Calculated properties

At the HSE06 level, a neutral Sc-site vacancy (VSc) (next to 1 Cu, 4 Ir, 3 Mg and 6 Sc) in MgSc4Ir2Cu (space group R-3m, No. 166) (supercell size: 32 atoms, reference: pure elements) (remark: doubtful: it includes the strain energy of another functional's geometry) shows an E_f of 1.18 eV.
According to HSE06, CaLa4Se5 (space group I4/m) has an average DOS within approximately ±0.4 eV of the Fermi level of 0.391 states/eV per atom.
At the PBEsol level, HfZr9Ga6O2 (space group Amm2) (close pair) shows an average DOS within approximately ±0.4 eV of the Fermi level of 0.610 states/eV per atom and a binding energy E_b of the defect pair (negative for attraction) of -0.002 eV.
At the PBEsol level, a EuHBr(100) slab (space group P4/nmm, No. 129) (4.1 Å slab) shows an electron affinity χ of 2.92 eV.
At the PBEsol level, Pt substituting for Ti in B2 TiCo (space group Pm-3m) (1 in 16) shows a substitution energy E_sub of -0.77 eV.
According to PET-MAD-S 1.6 (machine-learned potential), Ba2Pt3Zn6 (space group P-62m, No. 189) has a C44 of 16.04 GPa, a Poisson's ratio from the Hill-averaged bulk and shear moduli of 0.329, a longitudinal sound speed in the polycrystalline material of 3.105 km/s, a transverse elastic wave velocity in the polycrystal of 1.566 km/s and a Debye characteristic temperature from elastic data of 189.0 K.
At the r²SCAN level, Re substituting for Mn (ReMn) in MnPt4PdAs (space group P4/mmm, No. 123) (1-in-4 replacement) shows a substitution energy E_sub of 2.45 eV.
According to AM05, Pd4AgO8 (space group C2/m, No. 12) has an average DOS within approximately ±0.4 eV of the Fermi level of 0.516 states/eV per atom.
According to MS0, a neutral Au-site vacancy (VAu) in NbAuAl (space group P63/mmc, No. 194) (supercell size: 36 atoms) has an average DOS within approximately ±0.4 eV of the Fermi level of 0.688 states/eV per atom.
According to LDA, a B11 TiAg(101) slab (8.1 Å slab) (remark: doubtful) has an average DOS within approximately ±0.2 eV of the Fermi level of 0.928 states/eV per atom.
At the r²SCAN level, Ba2Ru3O10 (space group C2/m, No. 12) shows an average DOS within approximately ±0.4 eV of the Fermi level of 0.572 states/eV per atom.
At the PBEsol level, a neutral O interstitial in FeTi2O5 (space group Cmcm) (48-atom cell, from the pure elements) shows an E_f of -0.59 eV.
According to r²SCAN+rVV10, a neutral Zr-on-Mg antisite (site 4 of 5) in CaMg14Zr (space group P4/mmm) (32-atom cell) has an average DOS within approximately ±0.4 eV of the Fermi level of 0.561 states/eV per atom.
According to r²SCAN+SOC, an IrAg2CuAl4(11-20) slab (space group P3m1, No. 156) (10.5 Å slab) (remark: doubtful: the cells may differ in a second way, such as a distortion that only some of them made, so their differences needn't come from the stated change) has a vacuum work function of 4.59 eV.
According to r²SCAN, a TiTaW4(100) slab (space group Cmmm, No. 65) (8.9 Å slab) has an average nearest-neighbor distance ⟨d_NN⟩ of 2.666 Å, a slab thickness between the outermost nuclei of 6.678 Å and a minimum nearest-neighbour distance of 2.615 Å.
According to LDA, an In5P2As3(100) slab (space group I-4m2, No. 119) (4.2 Å slab) has an electron affinity χ of 3.87 eV.